Computed values

formula & case & method & remark & electronic energy of the S = 3/2 state relative to the S = 5/2 state [eV] \\
\hline
gaseous Mo(PMe3)2⁻ & sextet, anion of: bis(trimethylphosphine)molybdenum & r2SCAN-D4//ωB97X-D3(BJ) & a ground state's spin is unsure; more diffuse functions might bind the anion more; the ion is at best metastable & 0.13 \\